r²SCAN+rVV10 gives a shorted capacitor of polar (Pca21) Hf0.5Zr0.5O2 (001) between O-ended IrO2(100) electrodes (6 cation planes thick, ordered alloy, rutile IrO2 strained to fit the film, abrupt single-domain model, polarization counted from cubic fluorite, polarity named as it started, at the interface that the polarization points away from) (remark: not checked against measurements; the film distorted out of its phase; the film reconstructed here) a number of contacts per unit area between film O and electrode Ir atoms of 7.6 per nm², a minimum d(O–Ir) across the interface (film O, electrode Ir) of 1.89 angstrom, a mean contact distance d(O_film–Ir_electrode) of 1.97 angstrom, a number of contacts per unit area between film Hf and electrode O atoms of 6.3 per nm², a minimum d(Hf–O) across the interface (film Hf, electrode O) of 2.12 angstrom and a mean contact distance d(Hf_film–O_electrode) of 2.32 angstrom.